Simulation summary

the study of doping limits (r²SCAN+rVV10, against HSE06's band edges) predicts that CaYBiS4 in P2/m, #10 has a n-type doping limit below the conduction-band bottom of 0.72 eV, a p-type doping limit above the valence-band top of 0.63 eV and a higher doping limit of 0.72 eV. r²SCAN+rVV10 gives CoNbO4 in C2/m, #12 a magnetic moment of 0.0 μB/atom. DFT (r2SCAN) gives a Tl2AsSe(110) slab in P4/mmm, #123 a surface energy of 0.3 J/m2. DFT (r2SCAN) gives NaAlTe2 in I-42d a volume of 34 Å³/atom. DFT (r2SCAN) predicts that Y3PtAg2 in P4/mmm, #123 has a density of 8.19 g/cm³, an energy above competing phases of 25 meV/atom, a cohesive energy of 4.61 eV/atom and a states at Fermi level of 0.65 per eV per atom. G0W0 with spin-orbit coupling predicts that Sr3ZnNb2O9 in P-3m1, #164 has a theoretical band gap of 4.8 eV. DFT (r2SCAN) gives the Fe interstitial in inverse spinel Zn2SnO4 in Imma, #74 a change of the cell's net moment with one Fe atom added of 3.97 μB. DFT (r2SCAN) predicts that a dilute H dopant in η-Ta2N3 has a heat of solution of H on N's site of 0.01 eV, a heat of solution of H on N's site at saturation of 0.12 eV and a change of volume by one atom of H on N's site of 0.6 Å³. DFT (r2SCAN) gives Sr3Fe2TeO9 in P-3m1, #164 a shear modulus of 76 GPa and a Young's modulus of 195 GPa. r²SCAN+rVV10 gives β-Sn in I4_1/amd, #141 a density of 7.27 g/cm³, a cohesive energy of 3.39 eV/atom and a states at Fermi level of 0.429 per eV per atom. As measured, Sn (I41/amd) has a density of 7.287 g/cm³ (white, tetragonal) and a cohesive energy of 302.1 kJ/mol (atomization enthalpy at 298 K). DFT (r2SCAN) gives AlV3O9 in C2/c, #15 an electronic permittivity by r2SCAN of 3.71. hybrid DFT (HSE06) gives Ba3Mn2O8 in R-3m, #166 a magnetic moment of 0.0 μB/atom. RPBE gives a Mn3Fe2Si3(0001) slab in P6_3/mcm, #193 an adsorption energy of H by RPBE of -0.619 eV. derived from a search for surface states (r²SCAN) gives ZnIn2GeN4 in I-42m, #121 (remark: may differ on a face or cut of like energy) a share of the crystal's semilocal gap that the face keeps of 86 %. r²SCAN+U predicts that the (010) surface of FeTiO3 in P-1 (on: cation) (remark: with the H2O split) has an adsorption energy of H2O on a metal or metalloid ion of -1.31 eV and an adsorption energy of H2O on a metal or metalloid ion less that of NH3 of 0.02 eV. DFT (r2SCAN) gives a PrNi2Ge2(105) slab in I4/mmm, #139 (spin polarization neglected) a surface energy of 1.3 J/m2. DFT (r2SCAN) gives the (10-2) surface of Sr2InF7 in P21/c a surface energy of 0.6 J/m2. the study of adsorption in HSE06 (starting from r²SCAN's structures) gives a Mg6GeO8(100) slab in Fm-3m, #225 an adsorption energy of H2O by HSE06 of -1.65 eV, an adsorption energy of NH3 by HSE06 of -1.42 eV and an adsorption energy of H2O less that of NH3 by HSE06 of -0.23 eV. r²SCAN, against HSE06's band edges predicts that the N interstitial in Zn3Mo2O9 in P2_1/m, #11 has a defect's donor level, below the conduction-band bottom of 3.51 eV, a defect's acceptor level, above the valence-band top of 2.95 eV and a defect's deepest level, from the nearer band edge of 1.54 eV. DFT (r2SCAN) gives L12 Ni3Ge a density of 9.38 g/cm³, an energy above competing phases of -38 meV/atom, a cohesive energy of 4.69 eV/atom and a states at Fermi level of 0.53 per eV per atom. DFT (r2SCAN) predicts that a dilute Ca dopant in Ta4Nb2C5 in C2/m, #12 has a heat of solution of Ca of 0.62 eV, a heat of solution of Ca at saturation of 0.64 eV and a change of volume by one atom of Ca of 5.3 Å³. DFT (r2SCAN) predicts that LaCo8Si5 in Cm, #8 (spin polarization neglected) has a formation energy of -0.4 eV/atom. hybrid DFT (HSE06) gives ZnGaSbTe in R3m, #160 a theoretical band gap of 1.3 eV. r²SCAN+D4 predicts that As2SeS2 in P2_1/c, #14 has an exfoliation energy of 17.0 meV/Å².